Q: What does r2SCAN+rVV10 give for HfCl4 adsorbed on a full inhibitor layer of aniline (bound by aniline → aniline*; 3.3 per nm²), less one molecule per cell, on amorphous HfO2 surface with 6.7 F atoms per nm² (lateral cell area: 1.19 nm²) (remark: not checked against measurements; includes a rearrangement of the surface; it binds more strongly between the inhibitors; one patch of a glass that a learned potential made; the slab has a lower form)?
A: The E_ads of the molecule (negative = bound) is -1.38 eV.